Calculated properties

We ran PET-OMAD-S (machine-learned potential) on Li2 Nb1 O6 Ta1 (R3, rhombohedral) and found that its enthalpy of mixing ΔH_mix from the R-3 end members LiNbO3 and LiTaO3 is 1.603 meV/atom.